Calculations on the (010) surface plane of Si3C2Ge [Cm] (6.2 Å slab) with DFT (r2SCAN) yield a work function of 4.63 eV.
With DFT (PBEsol), we obtain for Sn4In4Au3Ag [P-43m] a volume of 24.1 Å³/atom.
With mTASK, we obtain for the point defect Te_Ca in pyrochlore calcium pyroniobate (1 of 8 replaced) a net spin moment of the cell of 2 μB and a largest spin moment on one atom of 1.027 μB.
With DFT (r2SCAN), we obtain for the (100) surface plane of PbCaBa [P4/nmm] (10.5 Å slab) a surface energy of 0.60 J/m2.
With r2SCAN+D3(BJ)-ATM, we obtain for the (110) surface plane of ReNaF6 [Fm-3m] (8.9 Å slab) a net magnetic moment of 0.25 μB/atom.
Calculations on AlZr5 [P-62m] with RPA@r2SCAN yield a formation energy of -0.14 eV/atom.
Calculations on the (100) surface plane of NbTaSe8 [P422] (5.9 Å slab) with DFT (r2SCAN) yield a surface energy of 0.06 J/m2.
Calculations on the (10-10) surface plane of Al3PtY3Si2 [P-62m] (5.9 Å slab) with hybrid DFT (HSE06) yield a work function of 3.20 eV.
With r2SCAN+rVV10, we obtain for a neutral O vacancy (site 1 of 2) in K2PbCr2O8 [R-3m] (26-atom cell) a net spin moment of the cell of 2 μB and a largest spin moment on one atom of 1.554 μB.
Calculations on ScVO4 [Cmcm] with hybrid DFT (HSE06) yield a formation energy of -3.06 eV/atom.
With DFT (r2SCAN), we obtain for the (001) surface plane of Pd2CaSb [Pnma] (9.1 Å slab) a calculated band gap of 0.00 eV.
Calculations on the point defect Cu_Ni (next to 8 Al and 6 Ni) in Al4Ni3Ru [P4/mmm] (1 of 12 replaced) with hybrid DFT (HSE06) yield a density of states within about 0.4 eV of the Fermi level of 0.317 states/eV per atom.
Calculations on the (11-20) surface of SrZrPI [R3m] (8.1 Å film) with DFT (r2SCAN) yield an ionization energy of 2.27 eV.
With r2SCAN+D3(BJ)-ATM, we obtain for the point defect S_N (site 8 of 8) in In3Sc5N8 [P4mm] (3.12% S doping) (remark: doubtful) a net spin moment of the cell of 0.111 μB and a largest spin moment on one atom of 0.018 μB.
With DFT (r2SCAN), we obtain for the point defect Pd_Co in Heusler SnCo2Hf (1 of 16 replaced) a density of states within about 0.4 eV of the Fermi level of 0.167 states/eV per atom, a spin polarisation near the Fermi level of 74.95 %, a net spin moment of the cell of 17 μB and a largest spin moment on one atom of 1.338 μB.
Calculations on Co3MnB2 [Fmm2] with DFT (PBEsol) yield a net magnetic moment of 0.85 μB/atom.
With PBEsol+SOC, we obtain for the (010) surface plane of FeCaBaN2 [C2/m] (4.9 Å slab) (remark: not the ground state) a net magnetic moment of 0.40 μB/atom.
With DFT (PBEsol), we obtain for the point defect Sb_Mn in Ni3MnS4 [P-43m] (1 of 4 replaced) a substitution energy of 5.14 eV.
With hybrid DFT (HSE06), we obtain for the (100) surface plane of SnAg5 [C2/m] (9.5 Å slab) a calculated band gap of 0.00 eV.
Calculations on the (001) surface plane of InSc2N3 [Pmmn] (9.6 Å slab) with HSE12 yield a calculated smallest direct gap of 0.874 eV.
Calculations on Ba3ZrRu2O9 [P63/mmc] with DFT-LDA yield a density of states within about 0.4 eV of the Fermi level of 0.484 states/eV per atom.
With DFT (PBEsol), we obtain for the point defect v_Sc (q = 0) in In2ScS4 [Imma] (cell size N_atoms = 28) a density of states within about 0.4 eV of the Fermi level of 0.186 states/eV per atom.
With PET-OMAD-S (machine-learned potential), we obtain for the (001) surface of WPt8 [I4/mmm] (3.9 Å film) a surface energy of 2.30 J/m2.
With vdW-DF2, we obtain for the (001) surface of Ag2Cu5 [I4/mmm] (11.9 Å film) a work function of 4.71 eV.
Calculations on the (10-10) surface plane of Al6Sc2Y [P6/mmm] (6.7 Å slab) with SG4 (remark: doubtful: it includes the strain energy of another functional's geometry) yield a surface energy of 1.49 J/m2.
Calculations on the (10-10) surface plane of Zn3Ag3Mg [P63/m] (13.0 Å slab) with HSE12 yield a work function of 4.49 eV.
Calculations on the (001) surface plane of Ni7Zr2 [C2/m] (6.0 Å slab) with PET-OMat-S (machine-learned potential) yield a surface energy of 2.16 J/m2.
With DFT-LDA, we obtain for the point defect Ga_i (q = 0) in Ga2Ca3Ge2 [Immm] (cell size N_atoms = 35) a density of states within about 0.4 eV of the Fermi level of 0.313 states/eV per atom.
Calculations on the point defect Sc_Ti (site 1 of 2) in hexagonal barium titanate [P63/mmc] (1 of 6 replaced) with optB86b-vdW yield a net spin moment of the cell of 0.943 μB and a largest spin moment on one atom of 0.096 μB.
With MACE-MPA-0 (machine-learned potential), we obtain for Co6ZrSi6 [P6/mmm] (remark: without LO-TO splitting) a highest zone-center phonon frequency of 418 cm-1.
With hybrid DFT (HSE06), we obtain for the (11-20) surface plane of Zn2HgCd2Se5 [R3m] (6.3 Å slab) a mean distance to the nearest neighbour of 2.516 Å, a distance between the film's outermost nuclei of 4.758 Å and a shortest distance between two atoms of 2.395 Å.
Calculations on Re substituting for Sn in SnSb2Te4 [R-3m] (1 in 4) with PBEsol+SOC (remark: doubtful: the moment doesn't fit the electron count, so bands are partly filled on this k-mesh) yield a net spin moment of the cell of 0.879 μB, a largest spin moment on one atom of 0.489 μB and a largest orbital moment on one atom, in size of 0.308 μB.